Calculated properties

Fe14ZnSi (P4/mmm, tetragonal)
functional: DFT-r2SCAN
atomic volume: 12 Å³/atom

MgRuIrO6 (P-31c)
functional: DFT-r2SCAN
G: 121 GPa
Young's modulus (Y): 306 GPa
Poisson's ratio ν: 0.27
mass per unit volume: 7.53 g/cm^3
bulk modulus under hydrostatic loading: 220 GPa
universal anisotropy index A^U: 0.70

SrMg11Cu (C2/m, monoclinic)
functional: DFT-r2SCAN
ρ × λ (worst axis): 16.7 ×10⁻¹⁶ Ω m²

Ag2ZnInS4 (I-4)
functional: DFT-r2SCAN
atomic volume: 23 Å³/atom

C10H16Cl5Cu3N4Se2 (C2/c)
functional: r²SCAN+rVV10
average net Bader charge per N atom: -1.32 e
average net Bader charge per H atom: 0.10 e
average net Bader charge per Cu atom: 0.63 e
average net Bader charge per C atom: 0.46 e
average net Bader charge per Se atom: 0.23 e
average net Bader charge per Cl atom: -0.66 e

fergusonite erbium tantalate (C2/c, monoclinic)
functional: DFT-r2SCAN
remark: 4f levels left out
linear pressure coefficient of E_g: 1.7 meV/GPa
theoretical derivative of the band gap with respect to ln V: -0.29 eV
theoretical logarithmic volume derivative of the minimum direct bandgap: 0.85 eV
bulk modulus under hydrostatic loading: 171 GPa

La6ZnAl5 (Cmmm)
functional: DFT-r2SCAN
reflectivity at 450 nm: 70 %
reflectivity at 550 nm: 58 %
reflectivity at 633 nm: 57 %
reflectivity at 650 nm: 58 %

C4H4O4N2 (P2_1/c, monoclinic)
functional: r²SCAN+rVV10
a-axis hole mass m_h,a: 2.3 m_e
m_h* along b: 29 m_e
m_h* (⊥ ab plane): 32 m_e

LuVO3 (Pnma, orthorhombic)
functional: r²SCAN+U
average net Bader charge per Lu atom: 2.20 e
average net Bader charge per V atom: 1.92 e
average net Bader charge per O atom: -1.37 e

MnNi7As2Te2 (I4/mmm, tetragonal)
functional: DFT-r2SCAN
ω_p: 4.65 eV
Fermi-surface rms average of v_F: 5.30 ×10⁵ m/s
λ × ρ_0: 13.4 ×10⁻¹⁶ Ω m²
lowest Drude plasma frequency: 2.35 eV
Drude plasma energy (maximum over directions): 5.44 eV
product of bulk resistivity and mean free path (ρ_0λ) along the optimal axis: 10.0 ×10⁻¹⁶ Ω m²

TaMoSi (P-62m)
functional: DFT-r2SCAN
⟨ε_2^inter⟩ (800–2500 nm): 27

CaNiRuGe2 (I-4m2, tetragonal)
functional: DFT-r2SCAN
number of 4p electrons per germanium atom in filled states: 3.1
normalized first moment of the occupied Ge 4p projected density of states about E_F: -3.52 eV

A15 Mo3Sn
functional: DFT-r2SCAN
unscreened Drude ħω_p: 5.39 eV
lowest volume plasmon energy E_p: 21.28 eV
total solar absorptance of an opaque surface: 39 %
daylight transmission at 10 nm thickness: 11 %
⟨ε_2^inter⟩ (800–2500 nm): 34

TmMoO4F (P2_1/c, monoclinic)
functional: r²SCAN shifted to the HSE06 gap
refractive index extrapolated to infinite wavelength: 1.97
optical dielectric constant: 3.87
n at 589 nm: 2.01
optical anisotropy Δn in the long-wavelength limit: 0.071
birefringence value (Δn) at λ = 589 nm: 0.078
ν_d: 31

BiRhCl6 (C2, monoclinic)
functional: r²SCAN+rVV10
VBM-referenced center of mass of the occupied Cl 3p partial DOS: -2.89 eV

CdAt (P-3m1, trigonal)
functional: DFT-HSE06
theoretical smallest direct band-gap energy E_g,dir: 1.49 eV
theoretical E_g (with SOC): 0.91 eV
theoretical direct gap E_g,dir with spin-orbit coupling included: 0.91 eV